Simulation summary

At the GGA-PBE level, CdHgSbCl (space group P3m1) shows a ρ of 5.441 g/cm^3, an average nearest-neighbor distance of 2.739 Å, an a of 4.817 Å, a unit-cell parameter c of 7.141 Å and an average Sb-site bond length (4 nearest neighbors) of 2.786 Å.
At the DFT-LDA level, NbMoSe4 (space group P-6m2) (-3.6% biaxial strain in the (0001) plane, other dimensions held) shows a density of states within about 0.2 eV of the Fermi energy of 0.539 states/eV per atom.
According to DFT-LDA, Rb2SnF6 (rubidium hexafluorostannate(IV)) (space group P-3) (shear strain of +3.6% between the [0001] and [1-100] directions) (remark: doubtful) has a harmonic mean of the directional hole effective masses of 5.944 m0.
According to HSE06@PBE, Al3AsP2 (space group Imm2) has a calculated bandgap energy of 2.15 eV.
According to DFT-LDA, GeSc2Se2Te2 (space group I-4m2) (biaxial ε∥ = -2.4%, (001) plane) has an E_strain of 16.06 meV/atom and an average of the two in-plane principal stresses (tension taken as positive) of -4.654 GPa.
According to PET-OMAD-S (machine-learned potential), InGaN2 (space group P3m1) (-1.5% biaxial strain in the (0001) plane) has an E_strain of 5.763 meV/atom and an average of the two in-plane principal stresses (tension taken as positive) of -4.623 GPa.
At the WC level, CuFI2V (space group C2/m) (remark: doubtful: differences from other cells or methods may come from unequal k-meshes, smearings or other settings) shows a maximum local spin moment of 2.552 μB.
At the GGA-PBEsol level, CoCuGa6 (space group P-6m2) shows a calculated bandgap energy of 0.00 eV.
According to rev-vdW-DF2, ordered Sn0.25Ge0.75Te (space group Pm) has a shortest Te–neighbor distance in the first coordination shell of 2.765 Å and a distance from Te to its farthest first-shell neighbor of 3.308 Å.
At the MACE-MPA-0 (machine-learned potential) level, Th3Tl5 (space group Cmcm) (+0.5% biaxial strain in the (001) plane) shows an E_strain of 0.442 meV/atom and an average of the two in-plane principal stresses (tension taken as positive) of 0.486 GPa.
At the GGA-PBE level, BiO7SbY2 (space group Imma) (shear strain of +5.4% between the [001] and [010] directions) shows an average nearest-neighbor distance of 2.125 Å, a shortest Sb–neighbor distance in the first coordination shell of 1.983 Å and a distance from Sb to its farthest first-shell neighbor of 2.023 Å.
According to HSE06 hybrid DFT, GeO3Ti (space group P4mm) has a calculated bandgap energy of 2.74 eV.